According to r2SCAN+D3(BJ), a neutral vacant Se site (site 4 of 5) in Pt2Ti2Se5Te3 (P3m1) (36-atom cell, from the pure elements) (remark: doubtful: it includes the strain energy of another functional's geometry) has a formation energy of 1.9 eV.
At the HSE level, a neutral Zr-on-Hf antisite in HfZr3 (Pmm2) (32-atom cell, Hf-rich) (remark: doubtful: it includes the strain energy of another functional's geometry) shows a formation energy of 0.0 eV.
At the HSE level, neutral Rh on the Ru site (site 3 of 3) in RhRu3Y2Si4 (P-4m2) (30-atom cell, from the pure elements) (remark: doubtful: it includes the strain energy of another functional's geometry) shows a formation energy of -0.6 eV.
At the optB88-vdW level, a neutral Y vacancy in YPt6B2 (P6/mmm) (54-atom cell, from the pure elements) (remark: doubtful: it includes the strain energy of another functional's geometry) shows a formation energy of 5.5 eV.
According to PET-MAD-S 1.6 (machine-learned potential), a neutral vacant Ag site (next to 8 Ag, 3 Mg and 1 Y) in Ag6YMg (C2/m) (32-atom cell, from the pure elements) has a formation energy of 0.8 eV.
At the HSE level, a neutral vacant O site (3-fold site) in NbZr2LaO8 (C2) (24-atom cell, from the pure elements) (remark: doubtful: it includes the strain energy of another functional's geometry) shows a formation energy of 5.6 eV.
At the r²SCAN level, a neutral vacant In site (site 5 of 5) in In8N3As5 (Pmm2) (32-atom cell, from the pure elements) shows a formation energy of 2.9 eV.
According to PET-OMat-S (machine-learned potential), a neutral native Mg interstitial in Cd2MgSe3 (Cm) (24-atom cell, from the pure elements) has a formation energy of 1.2 eV.